r2SCAN+rVV10//rev-vdW-DF2 run on the reaction Cu(acac)2(g) + 1/2 (CH3)2NNH2(g) → Cu(s) + 4/3 Hacac(g) + 2/3 CH3CCH(g) + 2/3 CH2CO(g) + 1/2 CH2NH(g) + 1/2 HCN(g) + 2/3 H2O(g), Hacac: acetylacetone (enol), acac: acetylacetonate (remark: this method missed its lab check, putting depositions too far uphill) finished: reaction energy (electronic) = 2.61 eV, Gibbs reaction energy at 200 °C, all gases at 1 bar each = 0.07 eV, Gibbs reaction energy at 300 °C, all gases at 1 bar each = -0.39 eV, Gibbs reaction energy at 400 °C, all gases at 1 bar each = -0.86 eV
r2SCAN on HSE06 geometries run on cubic diamond (carbon), Al–Mg complex (Al_C–Mg_C), charge 0, spin 1/2, about Cs symmetry, nucleus: C with 3 C at 1.48 to 1.63 Å, 1 Mg at 1.83 Å and 1 Al at 2.23 Å, 3.02 Å from the atom with the most spin, mean of 2 alike finished: spin density integrated over the atom's Voronoi cell = 0.069 electrons
ωB97X-D3(BJ) run on the gas-phase abstraction Ta(CH3)3Cl2 + NH2 → Ta(CH2)(CH3)2Cl2 + NH3 finished: length of the reacting C–H bond in the first reactant = 1.10 angstrom, MBO of the reacting C–H bond in reactant 1 = 0.93, Hirshfeld charge of Ta in the first reactant = 0.68 e, Hirshfeld charge q(C) at the first reactant's reaction site = -0.27 e
ωB97M-V/SMD//B3LYP-D4 with no outer waters and a literature proton hydration energy run on ionization equilibrium [Ru(C3H2O4)2(H2O)2]⁻ ⇌ H⁺ + [Ru(C3H2O4)2(OH)(H2O)]²⁻ in water, ligand, in any protonation state: malonate (remark: this method missed its lab check; the method's mean absolute error on like measurements is 4.1 log units) finished: pKa (25 °C) = 4.7, standard Gibbs free energy of reaction at 25 °C = 26.7 kJ mol⁻¹